1. Ca6PtO8 (Fm-3m), neutral O vacancy (6-fold site), 30-atom cell: HSE06 calculated maximum gap around the Fermi energy 2.722 eV, total magnetic moment per cell 0.000 μB, largest on-site spin moment 0.000 μB
2. Tl2InTiCl6 (R-3), Br substituting for Cl, 1 in 18: HSE06 (remark: doubtful) calculated maximum gap around the Fermi energy 2.595 eV
3. Si35C34O (#143): CAM-B3LYP calculated maximum gap around the Fermi energy 3.092 eV
4. magnesium mercury sulfide Mg2HgS3 (#43), Cd(Hg) defect, 12.5% Cd-doped: HSE06 calculated maximum gap around the Fermi energy 2.817 eV, calculated E_LUMO − E_HOMO 2.817 eV
5. scandium cobalt bromide Sc7CoBr12 (#148), Hf(Sc) defect (next to 5 Br and 1 Co), 14.3% Hf-doped: PBEsol+U calculated maximum gap around the Fermi energy 1.069 eV, calculated E_LUMO − E_HOMO 0.147 eV
6. Sn2O3 (C2/m): DD-RSH-CAM calculated maximum gap around the Fermi energy 1.996 eV, calculated E_LUMO − E_HOMO 1.996 eV
7. indium gallium aluminum arsenide In3GaAl4As8 (#8): HSE06 calculated maximum gap around the Fermi energy 1.474 eV, calculated E_LUMO − E_HOMO 1.474 eV
8. H2MoO3Cl2 (#31), W(Mo) defect, on 1 of 4 sublattice sites: HSE06 calculated maximum gap around the Fermi energy 3.298 eV, calculated E_LUMO − E_HOMO 3.298 eV
9. iron copper bismuth oxide FeCuBi2O6 (#146): HSE06 (remark: not the ground state; doubtful) calculated maximum gap around the Fermi energy 1.166 eV, calculated E_LUMO − E_HOMO 1.166 eV, largest on-site spin moment 4.018 μB
10. In6Se5S (#156), P(S) defect, on 1 of 4 sublattice sites: r²SCAN+D3(BJ) calculated maximum gap around the Fermi energy 0.588 eV, calculated E_LUMO − E_HOMO 0.000 eV
11. Rb2Se2O7 (#15), P(O) defect (site 1 of 4), on 1 of 28 sublattice sites: r2SCAN calculated maximum gap around the Fermi energy 1.886 eV, calculated E_LUMO − E_HOMO 1.886 eV
12. indium aluminum arsenide InAl3As4 (#156), Sn(In) defect, on 1 of 4 sublattice sites: PBEsol calculated maximum gap around the Fermi energy 0.622 eV, calculated E_LUMO − E_HOMO 0.000 eV